DFT results

Crystal, System, Theory, Remark, Result
interstitial H in amorphous Ga-Zn-O with an Ga/Zn atomic ratio of 1/5, "150-atom model no. 4, EF = E_CBM, chemical potential from ½H2", HSE06 hybrid DFT, a learned potential made the glass; not checked against measurements, "formation energy at the most stable site (charge +1) -0.71 eV; formation energy at the most stable site (charge -1, counting only the hydride at -1) 0.10 eV"
O-site vacancy in 1:1 In:Ga amorphous oxide (cation atomic ratio), "180-atom model no. 8, EF = E_CBM, chemical potential from ½O2", HSE06 (relaxed in HSE06), a learned potential made the glass; not checked against measurements; corrected for the glass's own relaxation, formation energy at the most stable site (charge +2) 1.99 eV
V_O in low-density a-InGaZnO4 (5.53 g/cm³), "168-atom model no. 2, EF = E_CBM, chemical potential from ½O2", r2SCAN meta-GGA, a learned potential made the glass; not checked against measurements, formation energy at the most stable site (charge +2) 2.21 eV; formation energy at the most stable site (charge 0) 2.84 eV
interstitial H in amorphous In-Zn-O with an In/Zn atomic ratio of 1/3, "153-atom model no. 5, EF = E_CBM, chemical potential from ½H2", DD-PBE0, a learned potential made the glass; not checked against measurements, "formation energy at the most stable site (charge +1) -0.98 eV; formation energy at the most stable site (charge -1, counting only the hydride at -1) 0.85 eV; formation energy at the most stable site (charge -1, as a hydroxyl beside two trapped electrons) 0.02 eV"
interstitial H in amorphous In-Ga-O with an In/Ga atomic ratio of 1/2, "180-atom model no. 5, EF = E_CBM, chemical potential from ½H2", r2SCAN meta-GGA, a learned potential made the glass; not checked against measurements; includes a lasting rearrangement of the glass, "formation energy at the most stable site (charge -1, as a hydroxyl beside two trapped electrons) 0.25 eV"
H interstitial in amorphous In-Ga-Zn-O (In:Ga:Zn = 1:1:2), "162-atom model no. 2, EF = E_CBM, chemical potential from ½H2", DD-PBE0, a learned potential made the glass; not checked against measurements, "formation energy at the most stable site (charge +1) -0.35 eV; formation energy at the most stable site (charge -1, counting only the hydride at -1) -0.15 eV"
a-Ga2O3 with interstitial H, "180-atom model no. 6, EF = E_CBM, chemical potential from ½H2", HSE06 (relaxed in HSE06), a learned potential made the glass; not checked against measurements, "formation energy at the most stable site (charge +1) -0.47 eV; formation energy at the most stable site (charge -1, counting only the hydride at -1) 0.25 eV"
H interstitial in amorphous In-Ga-Zn-O (In:Ga:Zn = 2:1:1), "averaged across samples, EF at the CBM, relative to half the H2 energy", HSE06 hybrid DFT, a learned potential made the glass; not checked against measurements, "formation energy at the most stable site (charge +1) -1.25 eV; formation energy at the most stable site (charge -1, counting only the hydride at -1) 0.78 eV"